Simulation summary

| compound | symmetry | system | functional | result | lab value |
|---|---|---|---|---|---|
| cubic Cs3Sr | #221 | same cell size and shape as Rb3Sr | optB88-vdW | electronic density of states near the Fermi level (within about 0.2 eV) 1.348 states/eV per atom; average electron speed at the Fermi level 2.762 10⁵ m/s; Hill-averaged shear modulus GH 2.25 GPa; aggregate Young's modulus Y (VRH) 5.71 GPa; second-order elastic constant C11 5.43 GPa; second-order elastic constant C12 3.44 GPa | - |
| tetragonal PdHgPb4 | #97 | - | DFT (r2SCAN) | electronic density of states near the Fermi level (within about 0.2 eV) 0.394 states/eV per atom | - |
| Pt2MnGa | Fm-3m | on the lattice of Co2MnGa | WC | electronic density of states near the Fermi level (within about 0.2 eV) 0.640 states/eV per atom; average electron speed at the Fermi level 4.231 10⁵ m/s; spin polarisation near the Fermi level -38.74 %; highest spin moment of any atom 3.052 μ_B | - |
| 1T-CrSe2 | - | - | DFT (PBE) | electronic density of states near the Fermi level (within about 0.2 eV) 0.528 states/eV per atom; average electron speed at the Fermi level 4.115 10⁵ m/s; spin polarisation near the Fermi level 65.57 %; highest spin moment of any atom 2.886 μ_B | - |
| hexagonal YCo3B2 | #191 | (0001) plane strained biaxially by +3% | WC | electronic density of states near the Fermi level (within about 0.2 eV) 0.571 states/eV per atom | - |
| rhombohedral AlB4Sb5 | #160 | - | DFT (PBE) | electronic density of states near the Fermi level (within about 0.2 eV) 0.115 states/eV per atom | - |
| orthorhombic MoWO5 | #38 | same cell size and shape as HfWO5 | DFT (PBE) | electronic density of states near the Fermi level (within about 0.2 eV) 0.335 states/eV per atom | - |
| tetragonal LaAl4 | #139 | - | DFT (r2SCAN) | electronic density of states near the Fermi level (within about 0.2 eV) 0.483 states/eV per atom; melting temperature 1400 K | melting point = 1222 °C (β, incongruent) |